| Compound | Symmetry | Case | Functional | Result |
|---|---|---|---|---|
| MgB$_4$ | Pnma | cadmium on the boron site (Cd$_\text{B}$) (4-fold site), 1-in-32 replacement | HSE06 | computed occupied-unoccupied gap 0.000 eV |
| Ta$_7$NbN$_8$ | C2 | phosphorus on the nitrogen site (P$_\text{N}$) (site 4 of 4), 1-in-24 replacement | r²SCAN+D3(BJ) | computed occupied-unoccupied gap 0.000 eV |
| antifluorite Mg$_2$Ge | Fm$\bar{3}$m | sulfur on the germanium site (S$_\text{Ge}$), 1-in-16 replacement | PBEsol | computed occupied-unoccupied gap 0.000 eV |
| KN$_2$O$_2$SF$_5$ | P2$_1$/m | phosphorus on the sulfur site (P$_\text{S}$), 1-in-4 replacement | GW (G0W0 from HSE06) | computed occupied-unoccupied gap 4.547 eV |
| MgCdI4 | R-3m | In substituting for Cd, 1 in 4 | HSE06+D3(BJ) | computed occupied-unoccupied gap 0.000 eV |
| ScVO$_4$ | C2/c | ruthenium on the vanadium site (Ru$_\text{V}$), 1-in-4 replacement | DD-r²SCANH | computed occupied-unoccupied gap 2.099 eV; net magnetic moment of the simulation cell (spin only) 1 μB; highest spin magnetic moment among all atomic sites 0.675 μB |
| W9Tl2Si16 | P1 | far pair | HSE06 | computed occupied-unoccupied gap 0.000 eV |
| LiBr | F$\bar{4}$3m | selenium on the bromine site (Se$_\text{Br}$), 1-in-27 replacement | DD-r²SCANH | computed occupied-unoccupied gap 3.629 eV; net magnetic moment of the simulation cell (spin only) 1 μB; highest spin magnetic moment among all atomic sites 0.516 μB |
| Ga$_4$Al$_3$P$_7$ | I$\bar{4}$m2 | oxygen on the phosphorus site (O$_\text{P}$) (site 3 of 4), 7.14% O substitution | TASK | computed occupied-unoccupied gap 0.000 eV |
| Ga3AlP3Sb | P3m1 | Ni substituting for Ga (site 2 of 6), 1 in 18 | LDA | computed occupied-unoccupied gap 0.000 eV |
| In$_2$AlP$_3$ | C2 | ruthenium on the indium site (Ru$_\text{In}$) (site 2 of 3), 1-in-16 replacement | HSE06 | computed occupied-unoccupied gap 0.681 eV; net magnetic moment of the simulation cell (spin only) 1 μB; highest spin magnetic moment among all atomic sites 0.559 μB |
| titanite-type CaGe$_2$O$_5$ | C2/c | vanadium on the germanium site (6-fold site), 1-in-8 replacement | LDA | computed occupied-unoccupied gap 0.280 eV |
| Pb$_6$Sn$_2$S$_7$Se | Pmmm | indium on the tin site (In$_\text{Sn}$), 1-in-4 replacement | r2SCAN | computed occupied-unoccupied gap 0.000 eV |
| beta-As$_2$Te$_3$ | - | - | LDA | computed occupied-unoccupied gap 0.199 eV |
| AgCu$_2$PS$_4$ | Pmn2$_1$ | lead on the copper site (Pb$_\text{Cu}$), 1-in-8 replacement | HSE12 | computed occupied-unoccupied gap 1.102 eV; net magnetic moment of the simulation cell (spin only) 1 μB; highest spin magnetic moment among all atomic sites 0.226 μB |
| Sc$_3$ZnN | Imma | - | MS0 | computed occupied-unoccupied gap 0.000 eV |
| BaCa$_3$Pd | I4mm | neutral vacant palladium site (Va$_\text{Pd}$), supercell size: 25 atoms | r2SCAN | computed occupied-unoccupied gap 0.000 eV |
| Hg$_2$SeTe | P$\bar{4}$m2 | chlorine on the tellurium site (Cl$_\text{Te}$), 12.5% Cl substitution | HSE06 | computed occupied-unoccupied gap 0.000 eV |
| SiO$_2$ | P1 | carbon on the oxygen site (C$_\text{O}$) (site 3 of 8), 1-in-32 replacement | r²SCANh | computed occupied-unoccupied gap 4.130 eV; net magnetic moment of the simulation cell (spin only) 2 μB; highest spin magnetic moment among all atomic sites 0.880 μB |
| Sb$_2$Se$_3$ | P2$_1$/m | phosphorus on the selenium site (P$_\text{Se}$) (site 3 of 3), 1-in-24 replacement | HSE06 | computed occupied-unoccupied gap 0.000 eV |
| GdCu$_4$In | F$\bar{4}$3m | - | HSE06 | computed occupied-unoccupied gap 0.000 eV |
| Li$_6$Ta$_6$O$_{17}$N | P1 | - | PBE0 | computed occupied-unoccupied gap 3.188 eV; highest spin magnetic moment among all atomic sites 0.536 μB |
| In$_2$AlAsSb$_2$ | Pm | neutral aluminum antisite on the arsenic site (Al$_\text{As}$) (next to 2 Al and 2 In), supercell size: 24 atoms | HSE06 | computed occupied-unoccupied gap 0.000 eV |
| geikielite (MgTiO3) | R-3 | C substituting for O, 1 in 24 | PBEsol | computed occupied-unoccupied gap 0.637 eV |